Formula	Space group	Method	Real dielectric function ε1(633 nm)	Im(ε) at 633 nm
Ba2Pt	R-3m	r2SCAN+rVV10	-1.4	6.5
Sr2Pd4In5	Fmmm	r²SCAN	-7.5	11
Pd2Au2Zn3	C2/m	r²SCAN	-11	12
Pd4Cu3Sn	P4/mmm	r²SCAN	-9.2	16
CaMg2Au4	Immm	r²SCAN	-14	12
DyCuGe	P63mc	r²SCAN	-1.8	33
LaZrNbN3	P21/m	r²SCAN	6.0	9.2
Au4InSb	P2/c	r²SCAN	-18	19
Zn2InSb2	I4/mmm	r2SCAN+rVV10	6.7	20
TiFeAl	Cmcm	r²SCAN	2.9	19
MgRhIrIn	F-43m	r²SCAN	-3.9	17
YMg2Ag4Zn	R-3m	r²SCAN	-10	10